DFT results

Ca2PdNiZn (space group Imm2), -1.5% biaxial strain in the (001) plane
functional: r2SCAN+rVV10
density of states within about 0.2 eV of the Fermi level: 0.439 states/eV per atom
energy relative to the unstrained cell: 2.935 meV/atom
mean in-plane stress, positive in tension: -1.563 GPa

Ru₂YbSi₂ (space group I4/mmm)
functional: PBEsol
volume: 16.2 Å³ per atom

Au6LiAg (space group Cmmm), +1.5% uniaxial strain along [010]
functional: r2SCAN
computed band gap: 0.00 eV

ZrS (zirconium monosulfide) (space group Cmcm)
functional: OFR2
density of states within about 0.4 eV of the Fermi level: 0.393 states/eV per atom

Ga₃BP₃As (space group Amm2), in the unit cell of Ga₃BP₃Sb
functional: rev-vdW-DF2
computed band gap: 0.71 eV

ordered Zr₀.₅Ti₀.₅Se₀.₇₅S₁.₂₅ (space group Cm)
functional: HSE06+D3(BJ)
remark: doubtful: the cell and its end members may not have kept one structure
energy of mixing from ZrTiS4 and ZrTiSe4 in the P2/m structure: 9.055 meV/atom

Ni₃RuLu₂ (space group R3̄m), under biaxial strain of -2.4% in the (101̄0) plane
functional: PBEsol
lowest optical phonon at the zone centre (negative if imaginary): 107.1 cm⁻¹

AlTlZnSe₃Te (space group P1), under biaxial strain of -0.5% in the (001) plane
functional: r2SCAN
energy relative to the unstrained cell: 0.267 meV/atom
mean in-plane stress, positive in tension: -0.308 GPa

MoYN₃ (space group Ama2)
functional: PBEsol
remark: doubtful
mean electron effective mass: 0.65 electron masses

Cs2AuAs (space group Cmcm)
functional: PBEsol
remark: doubtful
static dielectric constant: 14.2

Al₅CoZr (space group P4/mmm)
functional: r2SCAN-L
density of states within about 0.2 eV of the Fermi level: 0.315 states/eV per atom

ordered Hg₀.₇₅Zn₀.₂₅Se₀.₂₅Te₀.₇₅ (space group Pm)
functional: WC
remark: doubtful: it includes the strain energy of another functional's geometry
formation energy: -0.18 eV per atom

tetragonal lanthanum orthovanadate
functional: SCAN+rVV10
formation energy: -3.39 eV per atom

ordered Al₀.₅Ga₀.₅TaO₄ (space group Cm)
functional: PBEsol
remark: without LO-TO splitting
highest zone-center phonon frequency: 931 cm⁻¹

ordered HgAs₁.₅P₀.₅ (space group Pc)
functional: PBEsol
mean electron effective mass: 0.13 electron masses

SnCSi₆ (space group Cm)
functional: HSE06
computed band gap: 0.00 eV